Calculated properties

Formula, Symmetry, Case, Method, Remark, ⁶⁹Ga isotropic hyperfine coupling [MHz], ⁶⁹Ga anisotropic hyperfine parameter b (A∥ = a + 2b) [MHz]
wurtzite gallium nitride, -, "calcium-iron pair (CaGa–FeGa), charge -1, spin 5/2, about Cs symmetry, nucleus: Ga with 4 N at 1.89 to 1.97 Å, 3.29 Å from the atom with the most spin, mean of 2 alike", HSE06, the isotropic part lacks core polarization, 6.87, 0.83
beta-gallium oxide, C2/m, "substitutional mercury impurity at the gallium site (HgGa), charge 0, spin 1/2, on the Ga site with 6 O at a mean 2.00 Å, about C1 symmetry, nucleus: Ga with 4 O at 1.83 to 1.85 Å, 3.32 Å from the atom with the most spin", r2SCAN on HSE06 geometries, the isotropic part lacks core polarization; in a test radical the isotropic part was over 25% off the all-electron value, -28.3, 1.55
zinc-blende GaP, F-43m, "Pt on Ga's site, charge +1, spin 1, about Cs symmetry, nucleus: Ga with 4 P at 2.35 to 2.38 Å, 3.9 Å from the atom with the most spin", PBEsol on HSE06 geometries, the ground state is unsure; the isotropic part lacks core polarization, 39.5, 3.62
zinc-blende GaAs, F-43m, "Si on As's site next to Zn on Ga's site, charge -1, spin 1/2, about C3v symmetry, nucleus: Ga with 1 Si at 2.38 Å and 3 As at 2.46 to 2.49 Å, 2.38 Å from the atom with the most spin, mean of 3 alike", PBEsol on HSE06 geometries, the isotropic part lacks core polarization, -6.97, 2.77